* an O vacancy near the interface of amorphous Al2O3 on amorphous SiO2, 3.7 Å into the amorphous Al2O3 from interface 1, at a site bonded to 3 Al: HSE06 hybrid DFT (remark: one site in one model; a metastable level; includes a wider rearrangement of the stack; not converged with the cell's size; a lower structure may be missing; this method missed its lab check) (+2/+1) charge transition level above the a-Al2O3 VBM 4.37 eV, depth of the (+2/+1) defect level below the conduction band edge of amorphous Al2O3 1.07 eV, (+2/+1) charge transition level above the a-SiO2 VBM 4.89 eV, depth of the (+2/+1) defect level below the conduction band edge of amorphous SiO2 2.58 eV